First-principles data

[r2SCAN meta-GGA] Ti4In2CN [No. 164]: computed band-gap energy = 0.00 eV
[HSE06 hybrid DFT] potassium gold sulfide KAuS2 [No. 127]: computed band-gap energy = 2.04 eV
[r2SCAN meta-GGA] BaNd3ON3 [No. 123] (remark: 4f levels left out): computed band-gap energy = 0.09 eV
[HSE06 hybrid DFT] rubidium silver vanadium sulfide Rb2AgVS4 [No. 70]: computed band-gap energy = 2.36 eV